Within optB86b-vdW on r2SCAN geometries, Mnᵢ migration in Ta₄N₃ (I4/mmm) (rock-salt (B1) derivative with ordered vacancies) (remark: not checked against measurements; a lower path may be missing) is found to have a migration barrier (in all three dimensions) of 2.53 eV and a solution energy at the highest saddle (against bulk Mn) of 6.96 eV.
Within LAK on r2SCAN geometries, a Zn atom (bonded to 4 O; 2.42 Å from the defect) at interstitial H (charge -1; as a hydroxyl; nearest metals Zn at 2.3 Å, Zn at 2.4 Å, Ga at 2.6 Å, In at 2.6 Å and In at 3.0 Å) in amorphous In-Ga-Zn-O (In:Ga:Zn = 1:3:2) (remark: such values missed their lab check; a learned potential made the glass; metals trap two of the electrons, and in HSE06 such forms are almost never as stable as charge +1) is found to have a quadrupole coupling C_Q of ⁶⁷Zn of -33.5 MHz.
Within ωB97X-D3(BJ), the AlH(CH₃)₂ + CH₃SH → Al(CH₃S)(CH₃)₂ + H₂ protolysis transition state in the gas phase (singlet-state reaction) is found to have a magnitude of the imaginary frequency of 1062 cm-1, a Al-H distance (additional bond between the two reactants) of 1.86 Å, a Al-H Mayer bond order (additional bond between the two reactants) of 0.19 and a total Hirshfeld charge on the first reactant's atoms of -0.06 e.
the reaction AlH(EtCp)* → AlH* + (EtCp)* on Al-terminated NiAl(100) was studied in harmonic transition-state theory on rev-vdW-DF2 (remark: this method missed its lab check on barriers; an adsorbate's ring lies on the surface, and has nearly left its metal; the barrier may be far too high, as the path may not begin at the reactant's lowest pose; no saddle, as the path falls straight to the products), where its log10 of the forward rate constant in s⁻¹ (200 °C) equals 7.4, its log10 of the forward rate constant in s⁻¹ (300 °C) equals 8.5 and its log10 of the forward rate constant in s⁻¹ (400 °C) equals 9.3.